Simulation summary

formula & system & theory & remark & Franck–Condon (vertical) charge transition level, -1 → 0, above the Si$_{0.25}$Ge$_{0.75}$ valence band edge [eV] & E$_{rel}$ (q: -1 → 0, after the vertical transition) [eV] & mass-weighted structural difference between the equilibrium geometries in charge states 0 and -1 [amu^½ Å] \\
\hline
V_Si near the interface of SiO$_{2}$ on strain-relaxed Si$_{0.25}$Ge$_{0.75}$(001) & 0.2 Å into the amorphous SiO2 from interface 1, at a site bonded to 2 O + 2 Si & HSE & one site in one model; one charge is only metastable; the defect moves or rebonds away from this site; includes a wider rearrangement of the stack; this method missed its lab check; includes rebonding & -0.06 & 1.03 & 23.2 \\